DFT-r2SCAN gives CuTe₂Y₃Zr₃ (P6̄2m) a log-log slope of magnetic moment versus volume of 4.46 and a modulus of hydrostatic compression of 78.6 GPa. DFT-r2SCAN predicts that iron digermanide (P4₂/mnm) has a log-log slope of magnetic moment versus volume of 9.15 and a modulus of hydrostatic compression of 98.7 GPa.